{"formula": "NiAg3", "sg": "#221", "case": "on the lattice of PtAg3", "xc": "PBEsol", "net moment [μB/atom]": 0.00}